M-phase (P21/c) ZrO2 (-111) film with 6 layers of metal ions and vacuum on both sides, 1 Zr of the second cation layer replaced by Zn, with 1 O vacancy, per 44 Å² cell, no adsorbates | one-shot HSE06 on r2SCAN+rVV10 orbitals and geometries (remark: the same calculation in r2SCAN+rVV10 missed its lab check) | segregation energy relative to the film centre, negative if favourable: -0.459 eV per Zn